DFT results

TiGeSi2O8 [Immm], (001)-plane biaxial strain: -0.8% by r2SCAN meta-GGA (remark: without LO-TO splitting) => ω_max(Γ) 921 cm-1
MgRuGa [Pmmm], +2.4% biaxial strain in the (100) plane by MACE-MPA-0 (machine-learned potential) (remark: without LO-TO splitting) => ω_max(Γ) 244 cm-1
GePbCSn [P-4m2] by r2SCAN meta-GGA (remark: without LO-TO splitting) => ω_max(Γ) 473 cm-1
Rb4MgP2 [R-3m] by r2SCAN meta-GGA (remark: without LO-TO splitting) => ω_max(Γ) 473 cm-1